Simulation summary

| compound | case | functional | remark | nearest-neighbor Co-Ir distance (shortest) [Å] | d_min(Co-Co) [Å] | Co solute Bader net charge [e] | dilation normal to the GB plane relative to the clean GB [Å] | Co dopant magnetic moment [Bohr magnetons] |
|---|---|---|---|---|---|---|---|---|
| Co at the symmetric Σ9 (114)[11̄0] tilt GB in Ir (fcc) | substituted for Ir, areal solute concentration 3.19 atoms/nm² | r2SCAN | a lower structure may exist | 2.50 | 2.72 | 0.51 | -0.08 | 1.81 |